Within r2SCAN+rVV10, HfCl4 adsorbed on low-cristobalite SiO2(101) with a surface F density of 4.9 nm⁻² (coverage 0.61 per nm², intact) (remark: not checked against measurements) is found to have a ΔE_ads (negative means binding) of -0.45 eV. Within RPBE//rev-vdW-DF2, CH4 adsorbed on the (10-12) facet of NbSi2 with Si as the terminating layer (remark: the same calculation in rev-vdW-DF2 missed its lab check) is found to have a binding energy to the surface (negative if bound) of 0.06 eV. Within optB88-vdW//rev-vdW-DF2, CF2O adsorbed on Co(0001) (remark: the same calculation in rev-vdW-DF2 missed its lab check) is found to have a binding energy to the surface (negative if bound) of -0.56 eV and a formation energy ΔEf with respect to gaseous H2O, CH4, HF and H2 of 2.12 eV. Within vdW-DF2, N2O on Ir(111) bearing a (2×2) quarter layer of O at fcc sites (coverage 0.98 per nm², intact) (remark: not checked against measurements; at best metastable, as a reacted form is lower in r2SCAN+rVV10) is found to have a ΔE_ads (negative means binding) of -0.25 eV. BF3 adsorbed on bare amorphous InGaZnO4 (coverage 0.86 per nm², intact) was studied in RPBE-D3//r2SCAN+rVV10 (remark: not checked against measurements; one small patch, and a learned potential made the glass), where its ΔE_ads (negative means binding) equals -1.34 eV. SiH2Cl2 on hydroxyl-covered wurtzite ZnO(0001), bridging OH density 5.6 nm⁻² (coverage 0.92 per nm², intact) was studied in RPBE-D3//r2SCAN+rVV10 (remark: not checked against measurements; the slab has an unscreened polarization field; at best metastable, as a reacted form is lower in r2SCAN+rVV10; a bond of the surface opens), where its ΔE_ads (negative means binding) equals -1.57 eV. SiClF3/Ti5Si3(0001) with mixed Si/Ti termination was studied in r2SCAN+rVV10//rev-vdW-DF2 (remark: the same calculation in rev-vdW-DF2 missed its lab check; run without spin, with rev-vdW-DF2's change with spin added; the program warned about an electronic state; some starts fell apart, so it may be short-lived), where its binding energy to the surface (negative if bound) equals -1.99 eV and its formation energy ΔEf with respect to gaseous HF, SiH4, HCl and H2 equals -6.97 eV. Within RPA+rSE@PBEsol//r2SCAN+rVV10, HF adsorbate on a substrate-free WS2 monolayer (coverage 0.72 per nm², intact) (remark: not checked against measurements; probably bound too strongly, as single excitations are large) is found to have a ΔE_ads (negative means binding) of -0.12 eV. Hf(NEt2)4 adsorbed on bare Cu2O(111) (coverage 0.81 per nm², intact) was studied in rev-vdW-DF2//r2SCAN+rVV10 (remark: not checked against measurements), where its ΔE_ads (negative means binding) equals -2.58 eV. Within optB88-vdW//rev-vdW-DF2, HI on Ru/Si-terminated RuSi(110) (CsCl prototype) (remark: the same calculation in rev-vdW-DF2 missed its lab check) is found to have a binding energy to the surface (negative if bound) of -0.55 eV. CH3F adsorbed on bare RuAl(110) (coverage 1.00 per nm², intact) was studied in vdW-DF2 (remark: the same calculation in r2SCAN+rVV10 missed its lab check), where its ΔE_ads (negative means binding) equals -0.25 eV. SiMe4 adsorbed on Si(100)-(2×1), with one H on each dimer atom (coverage 0.85 per nm², intact) was studied in rev-vdW-DF2//r2SCAN+rVV10 (remark: not checked against measurements), where its ΔE_ads (negative means binding) equals -0.29 eV. Within optB88-vdW//rev-vdW-DF2, SiBr2(CH3)2/W(110) (remark: the same calculation in rev-vdW-DF2 missed its lab check) is found to have a binding energy to the surface (negative if bound) of -0.95 eV and a formation energy ΔEf with respect to gaseous CH4, SiH4, HBr and H2 of -2.36 eV. Within r2SCAN+rVV10, TiCl4 adsorbed on the clean InAs(110) surface (coverage 0.64 per nm², intact) (remark: this method missed its lab check) is found to have a ΔE_ads (negative means binding) of -1.04 eV. Within optB88-vdW//rev-vdW-DF2, AlCpCl2 adsorbed on Al/Sc-terminated Al3Sc(111) (remark: the same calculation in rev-vdW-DF2 missed its lab check; some starts fell apart, so it may be short-lived) is found to have a binding energy to the surface (negative if bound) of -2.04 eV and a formation energy (reference phases: Al(s), CH4(g), HCl(g), H2(g)) of 1.39 eV. Within r2SCAN+rVV10//rev-vdW-DF2, SiO adsorbed on the (110) facet of Mo3Si with Si as the terminating layer (remark: the same calculation in rev-vdW-DF2 missed its lab check) is found to have a binding energy to the surface (negative if bound) of -3.11 eV and a formation energy relative to H2O(g), SiH4(g) and H2(g) of -1.36 eV. Within ωB97M-V//r2SCAN+rVV10, ZnCl2 adsorbed on the hydroxylated (010) surface of β-Ga2O3 bearing 5.8 terminal OH/nm² and 5.8 bridging OH/nm² (coverage 0.73 per nm², intact) (remark: not checked against measurements; partly dissociated, with a bond stretched by over 18%) is found to have a ΔE_ads (negative means binding) of -1.94 eV. hydroxylated α-Al2O3(0001) (15.3 bridging OH per nm²) with adsorbed TiI4 (coverage 0.73 per nm², intact) was studied in HSE06-D3//r2SCAN+rVV10 (remark: not checked against measurements), where its ΔE_ads (negative means binding) equals -2.29 eV. MeCHO adsorbed on Ru(0001), with a quarter layer of O in hcp hollows (2×2) (coverage 0.99 per nm², intact) was studied in vdW-DF2 (remark: not checked against measurements), where its ΔE_ads (negative means binding) equals -0.83 eV. SiMe2(NMe2)2 adsorbed on bare AlN(10-10) (coverage 1.08 per nm², intact) was studied in r2SCAN+rVV10 (remark: not checked against measurements; at best metastable, as a reacted form is lower in r2SCAN+rVV10), where its ΔE_ads (negative means binding) equals -2.61 eV. atomic H adsorbed on β-Si3N4(0001) with 6.0 NH2 and 6.0 NH per nm² (coverage 0.67 per nm²) was studied in RPBE-D3//r2SCAN+rVV10 (remark: not checked against measurements; a self-trapped state could be lower), where its ΔE_ads (negative means binding) equals -0.20 eV and its E(adsorbate/surface) − E(surface) − ½E(H2) equals 2.09 eV. Within HSE06-D3//r2SCAN+rVV10, GaEt3 adsorbed on a free monolayer of h-BN (coverage 0.74 per nm², intact) (remark: not checked against measurements) is found to have a ΔE_ads (negative means binding) of -0.72 eV. MeOH adsorbed on bare monoclinic ZrO2(-111) (coverage 0.75 per nm², intact) was studied in rev-vdW-DF2//r2SCAN+rVV10, where its ΔE_ads (negative means binding) equals -1.28 eV. Within r2SCAN+rVV10//rev-vdW-DF2, adsorbed SiH4 on Mo(110) with preadsorbed Br at 6.2 atoms/nm² (1.12 nm² cell) (remark: the same calculation in rev-vdW-DF2 missed its lab check on clean surfaces; an adsorbed state may be short-lived; it may split as it lands) is found to have a binding energy to the surface (negative if bound) of -1.53 eV and a change in adsorption energy relative to the clean surface (positive = weaker binding) of 1.25 eV. O3 adsorbed on bare GaAs(110) (coverage 0.74 per nm², intact) was studied in RPBE-D3//r2SCAN+rVV10 (remark: the same calculation in r2SCAN+rVV10 missed its lab check; at best metastable, as a reacted form is lower in r2SCAN+rVV10; a bond of the surface opens), where its ΔE_ads (negative means binding) equals -1.82 eV. Within r2SCAN+rVV10//rev-vdW-DF2, Ni(EtCp)2 adsorbed on Al/Ni-terminated NiAl(110) (remark: the same calculation in rev-vdW-DF2 missed its lab check) is found to have a binding energy to the surface (negative if bound) of -1.03 eV and an energy of formation from Ni(s), CH4(g) and H2(g) of 15.60 eV. HMe-amd adsorbed on Si-terminated MnP-type RhSi(011) (axes b < a < c) (HMe-amd: N,N'-dimethylacetamidine) was studied in optB88-vdW//rev-vdW-DF2 (remark: the same calculation in rev-vdW-DF2 missed its lab check), where its binding energy to the surface (negative if bound) equals -2.13 eV and its formation energy relative to CH4(g), NH3(g) and H2(g) equals 2.36 eV. Within rev-vdW-DF2//r2SCAN+rVV10, acetylacetone (enol) adsorbed on chlorinated monoclinic HfO2(-111), with 2.3 terminal Cl and 6.9 bridging Cl per nm² (coverage 0.76 per nm², intact) (remark: not checked against measurements) is found to have a ΔE_ads (negative means binding) of -0.48 eV. CO* on bixbyite In2O3(111) fluorinated with 3.4 bridging F per nm² (coverage 0.56 per nm², intact) was studied in rev-vdW-DF2//r2SCAN+rVV10 (remark: not checked against measurements; a bond of the surface opens), where its ΔE_ads (negative means binding) equals -0.26 eV. Within RPBE//rev-vdW-DF2, CH3NCH2 on Al-terminated θ-CuAl2(001) (remark: the same calculation in rev-vdW-DF2 missed its lab check) is found to have a binding energy to the surface (negative if bound) of -1.57 eV and a formation energy relative to CH4(g), NH3(g) and H2(g) of 1.75 eV. OH adsorbed on fluorinated rutile SnO2(110) with 4.7 terminal and 4.7 bridging F per nm² (coverage 0.78 per nm², intact) was studied in HSE06-D3//r2SCAN+rVV10 (remark: not checked against measurements; depends on the slab's thickness), where its ΔE_ads (negative means binding) equals -0.42 eV. aniline adsorbed on bare α-MoO3(010) (coverage 0.77 per nm², intact) was studied in r2SCAN+rVV10 (remark: the gap nearly closes, so it's sensitive to the cell and method), where its ΔE_ads (negative means binding) equals -0.76 eV.